Computed values

BiTiO3 (R-3c) was studied in PBEsol+DMFT, where its calculated E_gap equals 0.0 eV. Within HSE06, cubic MgTaRu₂ (Fm-3m) is found to have a calculated E_gap of 0.0 eV. CdMnOS (P4/nmm) was studied in PBEsol+DMFT (remark: not the ground state), where its calculated E_gap equals 0.3 eV. tetragonal Mg₃Cd₂ZnTe₆ (P-4m2) (+1% axial strain in the [001] direction) was studied in HSE12s, where its calculated E_gap equals 2.4 eV. monoclinic Ru₇Ni (P2/m) (keeping the Fe₇Ni lattice) was studied in HSE06, where its calculated E_gap equals 0.0 eV. Within SCAN+rVV10, orthorhombic MgMn₂SSe₂ (Imm2) (keeping the MgZn₂SSe₂ lattice) is found to have a calculated E_gap of 0.8 eV. Within r2SCAN, MgPb4SSe4 (I4/m) (-1% biaxial strain in the (001) plane) is found to have a calculated E_gap of 1.1 eV. Within HSE06+D3(BJ), monoclinic AgNCO (Pm) (Pm ordering, 0% unlike pairs) (remark: doubtful) is found to have a calculated E_gap of 0.7 eV.